Crystal; Space group; Functional; Result
C14H16O2; P21; r2SCAN+rVV10; VB1–VB2 splitting 0.01 eV
CaNi2Al; Pmmn; r²SCAN; "plasma frequency ω_p 3.80 eV; r.m.s. Fermi speed 4.93 ×10⁵ m/s; ρλ 18.0 ×10⁻¹⁶ Ω m²; smallest intraband plasma frequency 1.83 eV; maximum Drude plasma frequency 4.81 eV; best-axis ρλ 12.3 ×10⁻¹⁶ Ω m²"
BaLa(BO3)2; C2/c; r²SCAN; "μ_0M_s 0.080 T; spin polarisation P(E_F) -100 %"
CeYAc2O6; P21/c; r2SCAN+U; "average Ce Bader charge 2.06 e; average Y Bader charge 2.20 e; average Ac Bader charge 2.23 e; average O Bader charge -1.45 e"